DFT results

Task: estimate the PET-OMat-S (machine-learned potential) result for Hf2Zr2NbN5 (hafnium zirconium niobium nitride) (I4/mmm) ((110) biaxial strain, ε = +2%).
Answer: energy relative to the unstrained cell 15.96 meV/atom and mean in-plane stress, positive in tension 10.33 GPa

Q: What does DFT-LDA give for ordered HgSe0.2Te0.8 (I-4) (remark: doubtful: it includes the strain energy of another functional's geometry)?
A: The formation energy is -0.17 eV per atom.

Task: estimate the DFT-LDA result for WSnTe4 (P-6m2).
Answer: lowest optical phonon at the zone centre (negative if imaginary) 14.72 cm⁻¹

Task: estimate the DFT (PBEsol) result for YCoS3 (yttrium cobalt sulfide) (Pm-3m).
Answer: density of states within about 0.2 eV of the Fermi level 1.080 states/eV per atom

Task: estimate the DFT (PBE) result for ordered Hf0.5Zr0.5O2 (P-4m2) ((001) biaxial strain, ε = -1.6%).
Answer: lattice constant a 3.548 Å, lattice constant c 5.294 Å, density 8.316 g/cm³, mean distance to the nearest neighbour 2.056 Å, shortest distance from Hf to its first shell of neighbours 2.050 Å and longest distance from Hf to its first shell of neighbours 2.050 Å

Q: What does DFT (PBEsol) give for MgTa2O6 (P42/mnm) (at 8 GPa) (remark: without LO-TO splitting)?
A: The highest zone-center phonon is 914 cm⁻¹.

Q: What does r2SCAN meta-GGA give for natrite (sodium carbonate) (ε_biax = +3% in the (001) plane, all other strains zero)?
A: The energy relative to the unstrained cell is 9.166 meV/atom and the mean in-plane stress, positive in tension is 4.018 GPa.

Q: What does DFT-LDA give for IrCuAl6 intermetallic (P-6m2)?
A: The formation energy is -0.31 eV per atom.